First-principles data

[optB88-vdW] Mg4Pd3In (P4/mmm) (remark: doubtful: it includes the strain energy of another functional's geometry): formation energy from the elements = -0.59 eV/atom